Simulation summary

Compound & Symmetry & System & Theory & Remark & Result & measured \\
\hline
Ba$_3$Sr$_3$O$_2$S$_4$ & No. 8 & - & DFT-HSE06 & - & V/N 26 Å^3/atom & - \\
Si$_3$MoRu$_2$ & No. 123 & - & MS0 & - & electronic DOS in a window of about ±0.4 eV centered on the Fermi energy 0.470 states/eV per atom & - \\
Ca$_3$GeO$_5$ & No. 215 & - & BLYP & - & formation enthalpy -2.7 eV per atom & - \\
MgSe & No. 136 & external pressure of 3 GPa & DFT-HSE06 & - & unit-cell edge length a 6.956 Å; unit cell dimension c 4.256 Å; density ρ 3.331 g/cm³; mean nearest-neighbour distance 2.506 Å; shortest bond length from Mg to its first coordination sphere 2.506 Å; maximum first-shell bond length around magnesium 2.547 Å & MgSe (cubic) at ambient pressure: density 4.2 g/cm³ \\
GeHfO3 & R3m & - & DFT (LDA) & - & formation enthalpy -2.8 eV per atom & - \\
Ag$_3$Sb$_{11}$ & No. 8 & - & DFT-PBEsol & - & frequency of the lowest Γ-point optical mode (negative values denote imaginary frequencies) 15.93 cm⁻¹ & - \\
CaInI$_3$ & No. 63 & - & DFT-PBEsol & without LO-TO splitting & ω$_{max}$(Γ) 191 cm⁻¹ & - \\
Al$_4$N$_3$P & No. 8 & - & revTPSS & doubtful: it includes the strain energy of another functional's geometry & formation enthalpy -1.0 eV per atom & - \\
BeZnSn2Sb3P & P1 & - & DFT (LDA) & doubtful: the gap is so narrow that the bands may be crossed or inverted & calculated minimum direct energy gap 0.190 eV & - \\
TiNbSe$_4$ & No. 164 & - & rev-vdW-DF2 & - & electronic DOS in a window of about ±0.2 eV centered on the Fermi energy 0.515 states/eV per atom; polycrystalline shear modulus in the Voigt-Reuss-Hill approximation 27.06 GPa; polycrystalline Young's modulus (Hill) 66.38 GPa; single-crystal elastic constant C11 123.2 GPa; single-crystal elastic constant C12 27.72 GPa; single-crystal elastic constant C13 15.34 GPa & - \\
BaAsSi & No. 187 & - & sX-LDA & - & calculated bandgap 0.0 eV & - \\
Li$_2$Ba$_2$BiAs & No. 187 & - & PET-OMat-S+D3(BJ) (machine-learned potential) & - & V/N 29 Å^3/atom & - \\
Ga$_2$S$_2$Se & No. 109 & - & DFT-HSE06 & - & V/N 25 Å^3/atom & - \\
TaCoCu$_4$ & No. 216 & same cell size and shape as TaIrCu$_4$ & DFT-HSE06 & - & spin polarization around the Fermi energy 27.27 %; maximum local spin moment 2.037 Bohr magnetons & - \\
K2N3Br & P4/mbm & - & DFT-PBEsol & - & single-crystal elastic constant C33 36.74 GPa; single-crystal elastic constant C44 6.89 GPa; isotropic Poisson ratio (VRH) 0.262; polycrystalline longitudinal elastic wave velocity v$_l$ 3.655 km/s; aggregate shear-wave velocity V$_S$ 2.075 km/s; θ$_D$^el 248.8 K & - \\
ZrAuIn & Cmcm & - & PET-OMAD-S (machine-learned potential) & - & polycrystalline shear modulus in the Voigt-Reuss-Hill approximation 34.95 GPa; polycrystalline Young's modulus (Hill) 94.79 GPa; energy per atom referenced to the F-43m structure 63.02 meV atom⁻¹; isotropic Poisson ratio (VRH) 0.356; polycrystalline longitudinal elastic wave velocity v$_l$ 3.731 km/s; aggregate shear-wave velocity V$_S$ 1.764 km/s & - \\